With r2SCAN, we obtain for K3PaV2O8 (space group C2/m) an electron mass (along b) of 2.0 m_e, an electron mass (normal to the bc plane) of 3.7 m_e and an electron mass (along c) of 25 m_e.